| Crystal | Case | Theory | Remark | Result |
|---|---|---|---|---|
| Mg solute atom at the [11̄0]-axis Σ3 symmetric tilt CSL boundary on the (112) plane of bcc Mo | one solute atom per 0.73 nm² | r²SCAN | not checked against measurements | ΔE_seg,FS from substitutional bulk Mo, minimum-energy site on either fracture surface, negative if bound -1.58 eV |
| interfacial W in the Mo(110)/Ti-TiN(111) coincidence interface (Ti-terminated TiN) | one solute atom per 0.98 nm², matched at 14:13 surface cells, rotated by 0.8°, TiN strained by 0.2% and -2.7% | r²SCAN | not checked against measurements; an idealized interface, with no sites tried inside the TiN | E_seg^FS, solute from a bulk substitutional site in Mo to the TiN fracture surface (negative = binding) 2.84 eV |